{"compound": "gaseous hydrazine (N2H4)", "system": "N atom (bonded to 2 H and N; one of 2 alike), isolated molecule", "method": "HSE06 ΔSCF on r2SCAN+rVV10 geometries", "core-level N 1s binding energy (from the vacuum level, calibrated to one measured line) [eV]": 405.99, "core-level N 1s binding-energy shift (relative to N bonded to 3 H in gaseous NH3) [eV]": 0.47}
{"compound": "a-Si3N4 with 4.3 NH2/nm² and 4.3 NH/nm²", "system": "surface N atom (bonded to 2 H and Si, and to Hf of the adsorbate; 0.1 Å above the adsorbate-free surface's top heavy atom) beside intact adsorbed HfBr4, coverage 0.86 per nm²", "method": "PBEsol ΔSCF on r2SCAN+rVV10 geometries", "remark": "its lab check passed, but had no case like this; one small patch, and a learned potential made the glass; the surface is metastable, as it has a lower form; at best metastable, as a reacted form is lower", "core-level N 1s binding energy (from the vacuum level of the adsorbate-free surface, calibrated to one measured line) [eV]": 403.33, "core-level N 1s binding-energy shift (relative to the substrate's own line) [eV]": 2.17}
{"compound": "uncovered (0001) face of cobalt", "system": "N atom (bonded to 2 H and C, and to Co of the surface) of intact adsorbed aniline, coverage 1.19 per nm²", "method": "PBEsol ΔSCF on r2SCAN+rVV10 geometries", "remark": "its lab check passed, but had no case like this", "core-level N 1s binding energy (from the Fermi level, calibrated to one measured line) [eV]": 400.38}
{"compound": "Ru(0001) surface with a 1/4 ML p(2×2) oxygen adlayer in hcp hollow sites", "system": "N atom (bonded to 2 C and Ta; one of 5 alike) of intact adsorbed Ta(NMe2)5, coverage 0.99 per nm²", "method": "PBEsol ΔSCF on r2SCAN+rVV10 geometries", "remark": "its lab check passed, but had no case like this; the hole is probably overscreened in this small cell", "core-level N 1s binding energy (from the Fermi level, calibrated to one measured line) [eV]": 397.97}
{"compound": "amorphous HfO2 film on amorphous InGaZn4O7", "system": "added N atom (bonded to 1 N at 1.51 Å, 1 Ga at 1.86 Å, 1 Zn at 1.99 Å and 1 Hf at 2.09 Å; 0.5 Å into the amorphous InGaZn4O7 from the interface) at an O vacancy with 2 N in place of 2 O beside it (charge +2; 0.8 Å into the amorphous InGaZn4O7 from the interface) in a stack", "method": "PBEsol ΔSCF on HSE06 geometries", "remark": "atoms' shifts narrowly missed their lab check; one small model of the interface; includes a wider rearrangement of the stack; atoms move off their sites", "core-level N 1s binding energy (from the valence band maximum of amorphous InGaZn4O7, calibrated to one measured line) [eV]": 396.63}
{"compound": "hydroxylated (001) face of monoclinic-phase HfO2 bearing 7.6 bridging OH groups per square nanometer", "system": "N atom (in C6H18N3Sn; bonded to 2 C and Sn, and to Hf of the surface) of the adsorbed product of the step O-H* + Sn(NMe2)4 → O-Sn(NMe2)3* + HNMe2, coverage 0.95 per nm²", "method": "PBEsol ΔSCF on r2SCAN+rVV10 geometries", "remark": "its lab check passed, but had no case like this; the product may have lower forms", "core-level N 1s binding energy (from the vacuum level of the adsorbate-free surface, calibrated to one measured line) [eV]": 403.35}
{"compound": "amorphous HfO2 film with TaN(001) top and bottom electrodes and 4.8 × 10¹⁴ cm⁻² of extra oxygen", "system": "N atom (bonded to 5 Ta at 2.18 to 2.25 Å and 1 Hf at 2.49 Å; in the electrode's outer plane) in a stack", "method": "r2SCAN ΔSCF", "remark": "atoms' shifts narrowly missed their lab check; one small model of the interface; the stack has a lower, rebuilt form", "core-level N 1s binding energy (from the Fermi level, calibrated to one measured line) [eV]": 397.65, "core-level N 1s binding-energy shift (relative to the mean line inside the electrode) [eV]": -0.38}
{"compound": "amorphous SiO2 with 4.1 OH per nm²", "system": "N atom (in C12H34N4Zr; bonded to 2 C and Zr; one of 2 alike) of reacted Zr(NEtMe)4 (turned into C12H34N4Zr (with H2 from the slab, on O)), coverage 0.69 per nm²", "method": "r2SCAN ΔSCF on r2SCAN+rVV10 geometries", "remark": "its lab check passed, but had no case like this; one small patch, and a learned potential made the glass; the surface is metastable, as it has a lower form; other products may be lower", "core-level N 1s binding energy (from the vacuum level of the adsorbate-free surface, calibrated to one measured line) [eV]": 403.81}
{"compound": "InGaZnO4 (amorphous, 6.9 surface OH per nm²)", "system": "N atom (bonded to 2 H and N, and to Ga of the surface; donating 2 H bonds to O) of intact adsorbed N2H4, coverage 0.86 per nm²", "method": "r2SCAN ΔSCF on r2SCAN+rVV10 geometries", "remark": "its lab check passed, but had no case like this; one small patch, and a learned potential made the glass; the surface is metastable, as it has a lower form", "core-level N 1s binding energy (from the vacuum level of the adsorbate-free surface, calibrated to one measured line) [eV]": 405.13}
{"compound": "NH2/H-terminated AlN(10-10) (one NH2 on each top-layer Al, one H on each top-layer N)", "system": "surface N atom (bonded to 2 H and Al, and to Al of the adsorbate; donating 2 H bonds to N; level with the adsorbate-free surface's top heavy atom) beside the adsorbed product of the step N-H* + AlMe2Cl → N-AlMeCl* + CH4, coverage 1.08 per nm²", "method": "r2SCAN ΔSCF on r2SCAN+rVV10 geometries", "remark": "its lab check passed, but had no case like this; the product may have lower forms", "core-level N 1s binding energy (from the vacuum level of the adsorbate-free surface, calibrated to one measured line) [eV]": 402.77, "core-level N 1s binding-energy shift (relative to the substrate's own line) [eV]": 1.90, "initial-state part of the N 1s shift (relative to the substrate's own line) [eV]": 0.87, "final-state (screening) part of the N 1s shift (relative to the substrate's own line) [eV]": 1.03}
{"compound": "Al2O3 (amorphous, 7.2 surface OH per nm²)", "system": "N atom (bonded to 2 C and Mo) of intact adsorbed Mo(NMe2)4, coverage 0.90 per nm²", "method": "HSE06 ΔSCF on r2SCAN+rVV10 geometries", "remark": "its lab check passed, but had no case like this; one small patch, and a learned potential made the glass; the surface is metastable, as it has a lower form; at best metastable, as a reacted form is lower", "core-level N 1s binding energy (from the vacuum level of the adsorbate-free surface, calibrated to one measured line) [eV]": 404.02}
{"compound": "uncovered (111) face of copper", "system": "N atom (bonded to 2 H and N, and to Cu of the surface) of intact adsorbed MeNHNH2, coverage 1.14 per nm²", "method": "PBEsol ΔSCF on r2SCAN+rVV10 geometries", "remark": "its lab check passed, but had no case like this", "core-level N 1s binding energy (from the Fermi level, calibrated to one measured line) [eV]": 400.84}
{"compound": "bare Ir(111)", "system": "N atom (bonded to N) of intact adsorbed N2, coverage 0.98 per nm²", "method": "RPBE ΔSCF on r2SCAN+rVV10 geometries", "core-level N 1s binding energy (from the Fermi level, calibrated to one measured line) [eV]": 398.80}
{"compound": "bare CoSi2(111), ending in a Si-Co-Si trilayer", "system": "N atom (in C8H21N2Si; bonded to 2 C and Si, and to Si of the surface; one of 2 alike) of reacted SiH2(NEt2)2 (split into C8H21N2Si (on Co and Si) and H (on Co)), coverage 0.91 per nm²", "method": "PBEsol ΔSCF on r2SCAN+rVV10 geometries", "remark": "its lab check passed, but had no case like this; other products may be lower", "core-level N 1s binding energy (from the Fermi level, calibrated to one measured line) [eV]": 399.51}
{"compound": "bare GaN(10-10)", "system": "surface N atom (bonded to 3 Ga, and to Hf of the adsorbate; level with the adsorbate-free surface's top heavy atom) beside the adsorbed product of the step Hf(NMe2)4 → Hf(NMe2)3* + NMe2*, coverage 1.01 per nm²", "method": "HSE06 ΔSCF on r2SCAN+rVV10 geometries", "remark": "its lab check passed, but had no case like this; the product may have lower forms", "core-level N 1s binding energy (from the vacuum level of the adsorbate-free surface, calibrated to one measured line) [eV]": 401.51, "core-level N 1s binding-energy shift (relative to the substrate's own line) [eV]": -0.27}
{"compound": "uncovered (111) face of rhodium", "system": "N atom (bonded to 2 N, and to Rh of the surface) of intact adsorbed benzotriazole, coverage 1.01 per nm²", "method": "r2SCAN ΔSCF on r2SCAN+rVV10 geometries", "remark": "its lab check passed, but had no case like this", "core-level N 1s binding energy (from the Fermi level, calibrated to one measured line) [eV]": 399.15}
{"compound": "gaseous pyrrole", "system": "N atom (bonded to H and 2 C), isolated molecule", "method": "RPBE ΔSCF on r2SCAN+rVV10 geometries", "core-level N 1s binding energy (from the vacuum level, calibrated to one measured line) [eV]": 406.09, "core-level N 1s binding-energy shift (relative to N bonded to 3 H in gaseous NH3) [eV]": 0.57}
{"compound": "uncovered (110) face of molybdenum", "system": "N atom (in NH; bonded to H, and to 3 Mo of the surface) of the adsorbed product of the step NH2* → NH* + H* (earlier: NH2 is adsorbed alone), coverage 0.89 per nm²", "method": "PBEsol ΔSCF on r2SCAN+rVV10 geometries", "remark": "the product may have lower forms", "core-level N 1s binding energy (from the Fermi level, calibrated to one measured line) [eV]": 397.48}
{"compound": "TiO2(001) (anatase, hydroxylated, terminal OH at 4.7 nm⁻²)", "system": "N atom (in C11H24HfN3; bonded to 2 C and Hf; N-C 1.44 to 1.45 Å, N-Hf 2.01 Å) of reacted HfCp(NMe2)3 (turned into C11H24HfN3 (with H from the slab, on O)), coverage 0.78 per nm²", "method": "HSE06 ΔSCF on r2SCAN+rVV10 geometries", "remark": "its lab check passed, but had no case like this; the real surface's full reconstruction is left out; other products may be lower", "core-level N 1s binding energy (from the vacuum level of the adsorbate-free surface, calibrated to one measured line) [eV]": 402.73}
{"compound": "clean TiN(100)", "system": "surface N atom (bonded to 2 Ti, and to N of the adsorbate; 1.1 Å above the adsorbate-free surface's top heavy atom) beside adsorbed atomic N, coverage 0.86 per nm²", "method": "RPBE ΔSCF on r2SCAN+rVV10 geometries", "remark": "its lab check passed, but had no case like this; a bond of the surface opens", "core-level N 1s binding energy (from the Fermi level, calibrated to one measured line) [eV]": 397.10, "core-level N 1s binding-energy shift (relative to the substrate's own line) [eV]": -0.12}
{"compound": "clean Si(100)-p(2×2) with buckled dimers", "system": "N atom (bonded to 3 C, and to Si of the surface) of intact adsorbed NMe3, coverage 0.85 per nm²", "method": "PBEsol ΔSCF on r2SCAN+rVV10 geometries", "core-level N 1s binding energy (from the vacuum level of the adsorbate-free surface, calibrated to one measured line) [eV]": 406.39}
{"compound": "uncovered (110) face of tungsten", "system": "N atom (in C8H23N4Zr; bonded to 2 C and Zr, and to 2 W of the surface) of reacted Zr(NMe2)4 (split into C8H23N4Zr (on W) and H (on W)), coverage 0.88 per nm²", "method": "RPBE ΔSCF on r2SCAN+rVV10 geometries", "remark": "its lab check passed, but had no case like this; other products may be lower", "core-level N 1s binding energy (from the Fermi level, calibrated to one measured line) [eV]": 399.10}
{"compound": "gaseous tetrakis(ethylmethylamido)hafnium (Hf(NEtMe)4)", "system": "N atom (bonded to 2 C and Hf; one of 4 alike), isolated molecule", "method": "HSE06 ΔSCF on r2SCAN+rVV10 geometries", "remark": "its lab check passed, but lacked some of these elements", "core-level N 1s binding energy (from the vacuum level, calibrated to one measured line) [eV]": 402.82, "core-level N 1s binding-energy shift (relative to N bonded to 3 H in gaseous NH3) [eV]": -2.70}
{"compound": "clean NiSi(010) surface (indexed in Pnma with b as the shortest axis)", "system": "N atom (in C6H18N3Si; bonded to 2 C and Si, and to Si of the surface) of reacted SiH(NMe2)3 (split into C6H18N3Si (on Si) and H (on Ni)), coverage 0.89 per nm²", "method": "r2SCAN ΔSCF on r2SCAN+rVV10 geometries", "remark": "its lab check passed, but had no case like this; the thin slab distorts; the surface is metastable, as it has a lower form; other products may be lower", "core-level N 1s binding energy (from the Fermi level, calibrated to one measured line) [eV]": 400.19}
{"compound": "bare RuAl(110)", "system": "N atom (in C4H12N2Si; bonded to 2 C and Si) of reacted SiH2(NMe2)2 (split into C4H12N2Si (on Al and Ru) and 2 × H (on Ru)), coverage 1.00 per nm²", "method": "PBEsol ΔSCF on r2SCAN+rVV10 geometries", "remark": "its lab check passed, but had no case like this; other products may be lower", "core-level N 1s binding energy (from the Fermi level, calibrated to one measured line) [eV]": 398.35}